Calculated properties

When brookite-structured TiO₂(001) covered by Co(0001) is calculated with r²SCAN+rVV10, the equilibrium interface separation deq is 1.74 Å.
We ran r²SCAN+rVV10 on diamond-structured C(111) covered by Mg(0001) and found that its equilibrium interface separation deq is 2.04 Å.
We ran r²SCAN+rVV10 on Sb(0001) on TiC(110) (rock salt structure) and found that its equilibrium interface separation deq is 1.79 Å.
When Pd(001) on ZrSiO4(100) (zircon structure) is calculated with r²SCAN+rVV10, the equilibrium interface separation deq is 1.85 Å.
When TaSi₂(0001) covered by RuAl(110) is calculated with r²SCAN+rVV10, the equilibrium interface separation deq is 2.09 Å.
When ZnTiO₃(0001) covered by W(110) is calculated with r²SCAN+rVV10, the equilibrium interface separation deq is 2.00 Å.
When polar orthorhombic hafnia-structured ZrO₂(110) covered by Sn(100) is calculated with r²SCAN+rVV10, the equilibrium interface separation deq is 2.43 Å.
We ran r²SCAN+rVV10 on NaF(110) covered by CuPd(110) and found that its equilibrium interface separation deq is 2.35 Å.
When rutile-structured TiO₂(110) covered by NiAl(110) is calculated with r²SCAN+rVV10, the equilibrium interface separation deq is 1.47 Å.
When TiO2-terminated SrTiO₃(001) covered by Cd(0001) is calculated with r²SCAN+rVV10, the equilibrium interface separation deq is 2.68 Å.
When YTaO₄(1̄11) covered by Ni(001) is calculated with r²SCAN+rVV10, the equilibrium interface separation deq is 1.86 Å.
We ran r²SCAN+rVV10 on AlF₃(101̄0) covered by In(101) and found that its equilibrium interface separation deq is 2.85 Å.